{"formula": "α-cristobalite SiO2(101) with 4.9 single silanols per nm²", "case": "band of the Si-O stretch of OH bonded to Si (mixed with the motion of the slab's own bonds; the 3rd highest in wavenumber of 3 such; one mode per cell) at the reacting site after the step O-H* + Si(nPr)(OMe)3 → O-Si(nPr)(OMe)2* + MeOH, 1.6 nm² cell", "xc": "r²SCAN+rVV10", "remark": "the product may have lower forms", "average bond length for the stretching mode [angstrom]": 1.631, "Cartesian spring constant between the bonded atoms along the internuclear axis [eV/Å²]": 25.8, "relative weight of the specified vibration in the band [%]": 77}
{"formula": "clean Si0.5Ge0.5(001)-2×1", "case": "band of the symmetric As-H stretch of AsH2 bonded to Si (one mode per cell) at the reacting site after the step AsH3(g) → AsH2* + H* (at the two atoms of one dimer (bare Si and bare Si)), 2.5 nm² per periodic cell", "xc": "rev-vdW-DF2", "remark": "the product may have lower forms", "average bond length for the stretching mode [angstrom]": 1.542}